With DFT (LDA), we obtain for a Pt-for-Cu substitution (Pt_Cu) in Cu2SrSi2 in I4/mmm, no. 139 (site fraction 1/10) (remark: doubtful: it includes the strain energy of another functional's geometry) a substitutional energy of -1.4 eV.
With DFT (r2SCAN), we obtain for a P-for-vanadium substitution (P_V) in VY2O5 in C2/c, no. 15 (site fraction 1/4) a calculated max. energy gap near EF of 2.724 eV and a calculated electronic gap between occupied and empty levels of 0.016 eV.
Calculations on the neutral Zn vacancy (V_Zn) in GaZn2LiO4 in I-42m, no. 121 (32-atom supercell) with GW (G0W0@r2SCAN) (remark: doubtful) yield a calculated max. energy gap near EF of 1.729 eV.
With hybrid DFT (HSE06), we obtain for a (11-20)-oriented Mo3Ta4 surface in R3m, no. 160 (film thickness 6.8 Å) (remark: doubtful: it includes the strain energy of another functional's geometry) an E_surf of 3.0 J/m².